Simulation summary

- wurtzite AlN (space group P63mc), Ca on Al's site next to Si on Al's site, charge +1, C1 symmetry, atom: the defect's Si, with 4 N as neighbours: r2SCAN meta-GGA Einstein wavenumber ν̃_E in the stiffest direction with the remaining atoms held fixed 600 1/cm, single-atom vibrational frequency along the axis of intermediate stiffness with all other atoms frozen 543 1/cm, Einstein wavenumber along the softest principal axis (all other atoms fixed) 527 1/cm
- cubic gallium arsenide, defect pair of a sulfur atom occupying an arsenic lattice site and a carbon atom occupying an arsenic lattice site (SAs–CAs), charge 0, Cs symmetry, atom: the defect's S, with 4 Ga as neighbours: r2SCAN meta-GGA Einstein wavenumber ν̃_E in the stiffest direction with the remaining atoms held fixed 245 1/cm, single-atom vibrational frequency along the axis of intermediate stiffness with all other atoms frozen 240 1/cm, Einstein wavenumber along the softest principal axis (all other atoms fixed) 198 1/cm
- wurtzite gallium nitride, defect pair of an iron atom occupying a gallium lattice site and a fluorine atom occupying a nitrogen lattice site (FeGa–FN), charge +1, Cs symmetry, atom: the defect's F, with 3 Ga as neighbours: HSE06 at r2SCAN's lattice Einstein wavenumber ν̃_E in the stiffest direction with the remaining atoms held fixed 282 1/cm
- rutile germanium dioxide, defect pair of a silicon atom occupying a germanium lattice site and a fluorine atom occupying an oxygen lattice site (SiGe–FO), charge +1, C2v symmetry, atom: the defect's Si, with 5 O and 1 F as neighbours: r2SCAN meta-GGA Einstein wavenumber ν̃_E in the stiffest direction with the remaining atoms held fixed 580 1/cm, single-atom vibrational frequency along the axis of intermediate stiffness with all other atoms frozen 501 1/cm, Einstein wavenumber along the softest principal axis (all other atoms fixed) 496 1/cm
- 4H-silicon carbide (space group P6₃mc), defect pair of fluorine at an interstitial site and a sulfur atom occupying a carbon lattice site (Fᵢ–S_C), 4H polytype, charge +1, Cs symmetry, atom: the defect's F, with 3 Si, 1 S and 5 C as neighbours: r2SCAN meta-GGA (remark: further local modes may be missing) Einstein wavenumber ν̃_E in the stiffest direction with the remaining atoms held fixed 450 1/cm, single-atom vibrational frequency along the axis of intermediate stiffness with all other atoms frozen 447 1/cm, Einstein wavenumber along the softest principal axis (all other atoms fixed) 441 1/cm
- carbon (C) (space group Fd3̄m), defect pair of substitutional oxygen and substitutional beryllium (OC–BeC), charge -1, Cs symmetry, atom: the defect's Be, with 1 O and 3 C as neighbours: HSE06 at r2SCAN's lattice Einstein wavenumber ν̃_E in the stiffest direction with the remaining atoms held fixed 1009 1/cm
- monoclinic zirconia, sulfur atom occupying an oxygen lattice site (SO), charge 0, at a 3-fold site of O, C1 symmetry, atom: the defect's S, with 4 Zr and 7 O as neighbours: HSE06 at r2SCAN's lattice Einstein wavenumber ν̃_E in the stiffest direction with the remaining atoms held fixed 489 1/cm
- 2H-molybdenum disulfide (space group P6₃/mmc), defect pair of a tungsten atom occupying a molybdenum lattice site and a nitrogen atom occupying a sulfur lattice site (WMo–NS), 2H polytype, at the measured lattice, charge -1, Cs symmetry, atom: the defect's N, with 1 W and 2 Mo as neighbours: r2SCAN meta-GGA Einstein wavenumber ν̃_E in the stiffest direction with the remaining atoms held fixed 581 1/cm, single-atom vibrational frequency along the axis of intermediate stiffness with all other atoms frozen 546 1/cm, Einstein wavenumber along the softest principal axis (all other atoms fixed) 533 1/cm
- HfO2 (space group Pca21), Mg on Hf's site next to interstitial H, charge -1, C1 symmetry, atom: the defect's H, with 1 O and 1 Hf as neighbours: r2SCAN meta-GGA Einstein wavenumber ν̃_E in the stiffest direction with the remaining atoms held fixed 3544 1/cm, single-atom vibrational frequency along the axis of intermediate stiffness with all other atoms frozen 874 1/cm, Einstein wavenumber along the softest principal axis (all other atoms fixed) 658 1/cm
- MgO (space group Fm-3m), F on O's site next to interstitial H, charge 0, C3v symmetry, atom: the defect's F, with 1 H and 3 Mg as neighbours: r2SCAN meta-GGA Einstein wavenumber ν̃_E in the stiffest direction with the remaining atoms held fixed 435 1/cm, single-atom vibrational frequency along the axis of intermediate stiffness with all other atoms frozen 432 1/cm, Einstein wavenumber along the softest principal axis (all other atoms fixed) 432 1/cm
- HfZrO4 (space group Pc), Ti on Hf's site next to interstitial H, polar orthorhombic phase, Hf and Zr in alternate (001) planes, charge -3, C1 symmetry, atom: the defect's H, with 1 Zr, 1 Hf and 5 O as neighbours: r2SCAN meta-GGA Einstein wavenumber ν̃_E in the stiffest direction with the remaining atoms held fixed 1533 1/cm, single-atom vibrational frequency along the axis of intermediate stiffness with all other atoms frozen 1356 1/cm, Einstein wavenumber along the softest principal axis (all other atoms fixed) 1027 1/cm
- θ-alumina, defect pair of a silicon atom occupying an aluminum lattice site and a nitrogen atom occupying an oxygen lattice site (SiAl–NO), charge 0, at a 4-fold site of O, Cs symmetry, atom: the defect's Si, with 1 N and 3 O as neighbours: r2SCAN meta-GGA Einstein wavenumber ν̃_E in the stiffest direction with the remaining atoms held fixed 671 1/cm, single-atom vibrational frequency along the axis of intermediate stiffness with all other atoms frozen 634 1/cm, Einstein wavenumber along the softest principal axis (all other atoms fixed) 578 1/cm
- diamond-cubic germanium, defect pair of lithium at an interstitial site and substitutional indium (Liᵢ–In_Ge), at the measured lattice, charge 0, C3v symmetry, atom: the defect's Li, with 9 Ge and 1 In as neighbours: r2SCAN meta-GGA Einstein wavenumber ν̃_E in the stiffest direction with the remaining atoms held fixed 364 1/cm, single-atom vibrational frequency along the axis of intermediate stiffness with all other atoms frozen 327 1/cm, Einstein wavenumber along the softest principal axis (all other atoms fixed) 325 1/cm
- diamond cubic Si (space group Fd-3m), Bi on Si's site next to S on Si's site, charge +1, C3v symmetry, atom: the defect's S, with 3 Si as neighbours: HSE06 at r2SCAN's lattice highest local vibrational mode (LVM) frequency with only this atom allowed to move (64-site supercell, single-k-point sampling) 310 1/cm
- β-gallium oxide (space group C2/m), defect pair of a silicon atom occupying a gallium lattice site and an aluminum atom occupying a gallium lattice site (SiGa–AlGa), charge +1, at a 6-fold site of Ga and a 4-fold site of Ga, Cs symmetry, atom: the defect's Si, with 4 O as neighbours: r2SCAN meta-GGA Einstein wavenumber ν̃_E in the stiffest direction with the remaining atoms held fixed 649 1/cm, single-atom vibrational frequency along the axis of intermediate stiffness with all other atoms frozen 638 1/cm, Einstein wavenumber along the softest principal axis (all other atoms fixed) 602 1/cm
- zinc-blende CdTe (space group F-43m), As on Te's site next to Cl on Te's site, charge 0, Cs symmetry, atom: the defect's Cl, with 3 Cd as neighbours: HSE06 at r2SCAN's lattice (remark: the structure may be metastable in r2SCAN) highest local vibrational mode (LVM) frequency with only this atom allowed to move (64-site supercell, single-k-point sampling) 120 1/cm